Calculations on AgAs2O6 in C2/m with r²SCAN yield a density of 5.93 g/cm³ and a cohesive energy of 3.89 eV/atom.